Q: What does r²SCAN+D3(BJ) give for C₄H₂N₂O₄ (P2₁/c) (at 3 gigapascals)?
A: The lowest optical phonon frequency at Γ (imaginary shown as negative) is 100.6 1/cm.

Q: What does HSE06+D3(BJ) give for FeMnSe₂ (P4̄m2) (remark: doubtful: it includes the strain energy of another functional's geometry)?
A: The enthalpy of formation is -0.17 eV atom⁻¹.

Q: What does rev-vdW-DF2 give for GeBiSe3 (R-3)?
A: The enthalpy of formation is -0.32 eV atom⁻¹.

Task: estimate the PET-OMat-S (machine-learned potential) result for Hf2V2SiGe (I4mm).
Answer: G_H 77.29 GPa, Young's modulus (Voigt–Reuss–Hill average) 199.3 GPa, stiffness matrix element C11 205.1 GPa, stiffness matrix element C12 162.2 GPa, stiffness matrix element C13 95.70 GPa and stiffness matrix element C33 305.3 GPa